Simulation summary

The band of the Al-O stretch of O bonded to two Al and Ru (mixed with the bend of CH bonded to two C and Ru; one mode per cell) at the reacting site after the step O-H* + Ru(EtCp)2 → O-Ru(EtCp)* + EtCpH on hydroxylated α-Al2O3(0001) (15.3 bridging OH/nm²) (1.4 nm² supercell) was studied in rev-vdW-DF2 (remark: the product may have lower forms), where its average length of the bonds undergoing the stretching vibration equals 1.784 Å.
Within DFT-PBEsol, the band of the O-C stretch of CH3 bonded to O (mixed with the Si-O stretch of O bonded to C and Si; 3 modes per cell) at the reacting site after the step O-H* + Si(nPr)(OMe)3 → O-Si(OMe)3* + C3H8 on amorphous SiO2 with 4.1 OH/nm² (1.5 nm² supercell) (remark: one small patch, and a learned potential made the glass; the product may have lower forms) is found to have an average length of the bonds undergoing the stretching vibration of 1.431 Å.